Compound & Case & Theory & Remark & Result \\
\hline
AlH(CH$_3$)$_2$I(ads) → Al(CH$_3$)$_2$I(ads) + H(ads) on Al-terminated Al$_3$Ta(110) & - & harmonic transition-state theory on optB88-vdW//rev-vdW-DF2 & the same calculation in rev-vdW-DF2 missed its lab check on barriers; the saddle is mainly another motion than the bond's breaking & log10 of the rate constant of the forward reaction in s⁻¹ at 200 °C 3.9; log10 of the rate constant of the forward reaction in s⁻¹ at 300 °C 5.1; log10 of the rate constant of the forward reaction in s⁻¹ at 400 °C 5.9; log10 of the reverse rate coefficient in s⁻¹ per surface site at 300 °C, for unit coverages of the reacting species 7.1 \\
Mo(HN(CH$_3$)$_2$)(NH)* dissociation to Mo(NH)* + HN(CH$_3$)$_2$* on β-Mo$_2$N(001) (Mo/N-terminated) & - & harmonic transition-state theory on rev-vdW-DF2 & this method missed its lab check on barriers & log10 of the rate constant of the forward reaction in s⁻¹ at 200 °C 0.7; log10 of the rate constant of the forward reaction in s⁻¹ at 300 °C 2.9; log10 of the rate constant of the forward reaction in s⁻¹ at 400 °C 4.4 \\
scission of surface-bound Ti(HCl)NCl into surface-bound TiNCl and HCl on the N/Ti termination of TiN(100) & - & harmonic transition-state theory on RPBE//rev-vdW-DF2 & freeing the products takes more than this barrier; a reactant or product has no intact minimum & log10 of the rate constant of the forward reaction in s⁻¹ at 200 °C 10.8; log10 of the rate constant of the forward reaction in s⁻¹ at 300 °C 11.1; log10 of the rate constant of the forward reaction in s⁻¹ at 400 °C 11.3 \\
reaction TiI4* + Si* → TiI3* + SiI* on Si-terminated TiSi(210) (axes b < c < a) & - & harmonic transition-state theory on RPBE//rev-vdW-DF2 & - & log10 k$_{fwd}$ (s⁻¹ per site, unit coverages) at 200 °C 8.7; log10 k$_{fwd}$ (s⁻¹ per site, unit coverages) at 300 °C 9.3; log10 k$_{fwd}$ (s⁻¹ per site, unit coverages) at 400 °C 9.7; log10 of the reverse rate coefficient in s⁻¹ per surface site at 300 °C, for unit coverages of the reacting species 7.7 \\
the reaction CoH(PF3)4* → CoH(PF3)3* + PF3* on Al/Co-terminated CoAl(110) & - & harmonic transition-state theory on r2SCAN+rVV10//rev-vdW-DF2 & the same calculation in rev-vdW-DF2 missed its lab check on barriers; only an estimate, as no saddle converged; the slab's lower magnetic state isn't used; a reactant or product has no intact minimum; further bonds break past the saddle & log10 of the rate constant of the forward reaction in s⁻¹ at 200 °C 1.5; log10 of the rate constant of the forward reaction in s⁻¹ at 300 °C 3.5; log10 of the rate constant of the forward reaction in s⁻¹ at 400 °C 4.9; log10 of the reaction probability per gas-surface collision at 300 °C -9.1 \\
the reaction CH2CH* → C2H2* + H* on Mo(110) & - & harmonic transition-state theory on RPBE//rev-vdW-DF2 & the saddle is mainly another motion than the bond's breaking & log10 of the rate constant of the forward reaction in s⁻¹ at 200 °C 12.3; log10 of the rate constant of the forward reaction in s⁻¹ at 300 °C 12.3; log10 of the rate constant of the forward reaction in s⁻¹ at 400 °C 12.4; log10 of the reverse rate coefficient in s⁻¹ per surface site at 300 °C, for unit coverages of the reacting species 2.3 \\
H$_2$* dissociation to 2 H* on Ru(10$\bar{1}$5) & - & harmonic transition-state theory on RPBE//rev-vdW-DF2 & it probably has a faster way to split & log10 of the rate constant of the forward reaction in s⁻¹ at 200 °C 12.1; log10 of the rate constant of the forward reaction in s⁻¹ at 300 °C 12.2; log10 of the rate constant of the forward reaction in s⁻¹ at 400 °C 12.4; log10 of the reverse rate coefficient in s⁻¹ per surface site at 300 °C, for unit coverages of the reacting species 7.2; log10 of the reaction probability per gas-surface collision at 300 °C 0.0 \\
elementary step Al(CH$_3$)$_3$* + Ti(CH$_3$)Cl$_3$* → Al(CH$_3$)$_3$Cl* + Ti(CH$_3$)Cl$_2$* on the Al-terminated (110) surface of γ-TiAl & - & harmonic transition-state theory on optB88-vdW//rev-vdW-DF2 & the same calculation in rev-vdW-DF2 missed its lab check on barriers; close to its periodic image, so may depend on the cell's size; only an estimate, as no saddle converged; further bonds break past the saddle & log10 k$_{fwd}$ (s⁻¹ per site, unit coverages) at 200 °C -1.3; log10 k$_{fwd}$ (s⁻¹ per site, unit coverages) at 300 °C 1.1; log10 k$_{fwd}$ (s⁻¹ per site, unit coverages) at 400 °C 2.7; log10 of the reverse rate coefficient in s⁻¹ per surface site at 300 °C, for unit coverages of the reacting species 5.1 \\
the reaction Zn(C2H5)(dmap)* → Zn(dmap)* + C2H5* on Ni(111) & dmap: 1-dimethylamino-2-propoxide & harmonic transition-state theory on rev-vdW-DF2 & this method missed its lab check on barriers & log10 of the rate constant of the forward reaction in s⁻¹ at 200 °C 9.3; log10 of the rate constant of the forward reaction in s⁻¹ at 300 °C 9.8; log10 of the rate constant of the forward reaction in s⁻¹ at 400 °C 10.2; log10 of the reverse rate coefficient in s⁻¹ per surface site at 300 °C, for unit coverages of the reacting species 7.7; log10 of the reaction probability per gas-surface collision at 300 °C 0.0 \\
IrCl$_2$(ads) → IrCl(ads) + Cl(ads) on Si-terminated IrSi(011) (axes b < a < c) & - & harmonic transition-state theory on r2SCAN+rVV10//rev-vdW-DF2 & the same calculation in rev-vdW-DF2 missed its lab check on barriers; the saddle has no imaginary mode on a rigid slab & log10 of the rate constant of the forward reaction in s⁻¹ at 200 °C 11.6; log10 of the rate constant of the forward reaction in s⁻¹ at 300 °C 11.7; log10 of the rate constant of the forward reaction in s⁻¹ at 400 °C 11.8; log10 of the reverse rate coefficient in s⁻¹ per surface site at 300 °C, for unit coverages of the reacting species 6.4 \\
PF* dissociation into F* + P* over Si-terminated PtSi(011) (axis order b < a < c) & - & harmonic transition-state theory on optB88-vdW//rev-vdW-DF2 & the same calculation in rev-vdW-DF2 missed its lab check on barriers & log10 of the rate constant of the forward reaction in s⁻¹ at 200 °C 8.8; log10 of the rate constant of the forward reaction in s⁻¹ at 300 °C 9.4; log10 of the rate constant of the forward reaction in s⁻¹ at 400 °C 9.8; log10 of the reverse rate coefficient in s⁻¹ per surface site at 300 °C, for unit coverages of the reacting species -1.6 \\
reaction CH$_2$C(O)CHNCH$_2$O* + O* → CH$_2$C(O)CHNCHO* + OH* on the Cu(111) surface & - & harmonic transition-state theory on rev-vdW-DF2 & this method missed its lab check on barriers & log10 k$_{fwd}$ (s⁻¹ per site, unit coverages) at 200 °C 5.8; log10 k$_{fwd}$ (s⁻¹ per site, unit coverages) at 300 °C 7.1; log10 k$_{fwd}$ (s⁻¹ per site, unit coverages) at 400 °C 8.0; log10 of the reverse rate coefficient in s⁻¹ per surface site at 300 °C, for unit coverages of the reacting species 0.9 \\
CH$_3$NH(ads) → CH$_2$NH(ads) + H(ads) on Si-terminated TaSi$_2$(10$\bar{1}$2) & - & harmonic transition-state theory on rev-vdW-DF2 & this method missed its lab check on barriers & log10 of the rate constant of the forward reaction in s⁻¹ at 200 °C -2.5; log10 of the rate constant of the forward reaction in s⁻¹ at 300 °C 0.1; log10 of the rate constant of the forward reaction in s⁻¹ at 400 °C 2.0 \\
H-elimination step cyclo[CH$_2$CH$_2$CH$_2$CH$_2$CH]* → cyclo[CH$_2$CH$_2$CH$_2$CHCH]* + H* on an W(110) slab & - & harmonic transition-state theory on r2SCAN+rVV10//rev-vdW-DF2 & the same calculation in rev-vdW-DF2 missed its lab check on barriers & log10 of the rate constant of the forward reaction in s⁻¹ at 200 °C 11.9; log10 of the rate constant of the forward reaction in s⁻¹ at 300 °C 12.1; log10 of the rate constant of the forward reaction in s⁻¹ at 400 °C 12.3; log10 of the reverse rate coefficient in s⁻¹ per surface site at 300 °C, for unit coverages of the reacting species 3.7 \\
the reaction SiH2CH3* → CH3* + SiH2* on Si-terminated hexagonal MoSi2(10-11) & - & harmonic transition-state theory on r2SCAN+rVV10//rev-vdW-DF2 & the same calculation in rev-vdW-DF2 missed its lab check on barriers; the barrier may be far too high, as the path may not begin at the reactant's lowest pose & log10 of the rate constant of the forward reaction in s⁻¹ at 200 °C 2.9; log10 of the rate constant of the forward reaction in s⁻¹ at 300 °C 4.5; log10 of the rate constant of the forward reaction in s⁻¹ at 400 °C 5.7; log10 of the reverse rate coefficient in s⁻¹ per surface site at 300 °C, for unit coverages of the reacting species 2.6 \\
NO* dissociation to N* and O* on the Si-terminated Mo$_3$Si(110) surface & - & harmonic transition-state theory on optB88-vdW//rev-vdW-DF2 & the same calculation in rev-vdW-DF2 missed its lab check on barriers; the saddle has no imaginary mode on a rigid slab & log10 of the rate constant of the forward reaction in s⁻¹ at 200 °C 9.6; log10 of the rate constant of the forward reaction in s⁻¹ at 300 °C 10.0; log10 of the rate constant of the forward reaction in s⁻¹ at 400 °C 10.3; log10 of the reverse rate coefficient in s⁻¹ per surface site at 300 °C, for unit coverages of the reacting species -8.2 \\
Ir(111) surface reaction H* + Zn(C$_2$H$_5$)* → C$_2$H$_6$* + Zn* & - & harmonic transition-state theory on r2SCAN+rVV10//rev-vdW-DF2 & the same calculation in rev-vdW-DF2 missed its lab check on barriers & log10 k$_{fwd}$ (s⁻¹ per site, unit coverages) at 200 °C 1.8; log10 k$_{fwd}$ (s⁻¹ per site, unit coverages) at 300 °C 3.6; log10 k$_{fwd}$ (s⁻¹ per site, unit coverages) at 400 °C 4.9; log10 of the reverse rate coefficient in s⁻¹ per surface site at 300 °C, for unit coverages of the reacting species 4.3 \\
step Co(CH$_3$NC(CH$_3$)NCH$_2$)L* → CoL* + CH$_3$NC(CH$_3$)NCH$_2$* (L = N,N'-dimethylacetamidinate) on Co/Si-terminated CoSi(100) & Me-amd: N,N'-dimethylacetamidinate & harmonic transition-state theory on RPBE//rev-vdW-DF2 & no saddle, and the path may rise further & log10 of the rate constant of the forward reaction in s⁻¹ at 200 °C 10.6; log10 of the rate constant of the forward reaction in s⁻¹ at 300 °C 11.0; log10 of the rate constant of the forward reaction in s⁻¹ at 400 °C 11.2; log10 of the reverse rate coefficient in s⁻¹ per surface site at 300 °C, for unit coverages of the reacting species 7.4 \\
Al$_3$Ti(110) surface reaction of H$_2$O* with O* to yield 2 OH* (terminating layer Al) & - & harmonic transition-state theory on rev-vdW-DF2 & this method missed its lab check on barriers & log10 k$_{fwd}$ (s⁻¹ per site, unit coverages) at 200 °C 11.2; log10 k$_{fwd}$ (s⁻¹ per site, unit coverages) at 300 °C 11.3; log10 k$_{fwd}$ (s⁻¹ per site, unit coverages) at 400 °C 11.4; log10 of the reverse rate coefficient in s⁻¹ per surface site at 300 °C, for unit coverages of the reacting species 10.3 \\
the reaction AlClI2* → AlI2* + Cl* on Al/Ir-terminated IrAl(110) & - & harmonic transition-state theory on optB88-vdW//rev-vdW-DF2 & the same calculation in rev-vdW-DF2 missed its lab check on barriers; further bonds break past the saddle & log10 of the rate constant of the forward reaction in s⁻¹ at 200 °C 4.1; log10 of the rate constant of the forward reaction in s⁻¹ at 300 °C 5.6; log10 of the rate constant of the forward reaction in s⁻¹ at 400 °C 6.6; log10 of the reverse rate coefficient in s⁻¹ per surface site at 300 °C, for unit coverages of the reacting species 12.4; log10 of the reaction probability per gas-surface collision at 300 °C 0.0 \\
bond-breaking step that turns adsorbed CH$_3$CNCH$_3$ into adsorbed CH$_3$CNCH$_2$ plus hydrogen adatom on Al/Rh-terminated RhAl(110) & - & harmonic transition-state theory on rev-vdW-DF2 & this method missed its lab check on barriers & log10 of the rate constant of the forward reaction in s⁻¹ at 200 °C -0.2; log10 of the rate constant of the forward reaction in s⁻¹ at 300 °C 1.9; log10 of the rate constant of the forward reaction in s⁻¹ at 400 °C 3.5; log10 of the reverse rate coefficient in s⁻¹ per surface site at 300 °C, for unit coverages of the reacting species 7.1 \\
CH$_2$CH(ads) → CH$_2$C(ads) + H(ads) on Si-terminated NiSi$_2$(111) & - & harmonic transition-state theory on RPBE//rev-vdW-DF2 & - & log10 of the rate constant of the forward reaction in s⁻¹ at 200 °C -4.5; log10 of the rate constant of the forward reaction in s⁻¹ at 300 °C -1.6; log10 of the rate constant of the forward reaction in s⁻¹ at 400 °C 0.4; log10 of the reverse rate coefficient in s⁻¹ per surface site at 300 °C, for unit coverages of the reacting species 5.1 \\
the reaction N2* → 2 N* on Si-terminated C54-TiSi2(111) & - & harmonic transition-state theory on r2SCAN+rVV10//rev-vdW-DF2 & the same calculation in rev-vdW-DF2 missed its lab check on barriers & log10 of the rate constant of the forward reaction in s⁻¹ at 200 °C 3.9; log10 of the rate constant of the forward reaction in s⁻¹ at 300 °C 5.2; log10 of the rate constant of the forward reaction in s⁻¹ at 400 °C 6.2; log10 of the reverse rate coefficient in s⁻¹ per surface site at 300 °C, for unit coverages of the reacting species -12.7; log10 of the reaction probability per gas-surface collision at 300 °C -7.6 \\
RhCl(PF$_3$)* dissociation into RhCl* and PF$_3$* on I-precovered Rh(111) (4.0 I/nm²) & 1.01 nm² cell & harmonic transition-state theory on RPBE//rev-vdW-DF2 & the barrier may be too high, as the path starts above the reactants' lowest state & log10 of the rate constant of the forward reaction in s⁻¹ at 200 °C -3.7; log10 of the rate constant of the forward reaction in s⁻¹ at 300 °C -1.0; log10 of the rate constant of the forward reaction in s⁻¹ at 400 °C 1.0; log10 of the reverse rate coefficient in s⁻¹ per surface site at 300 °C, for unit coverages of the reacting species -0.1 \\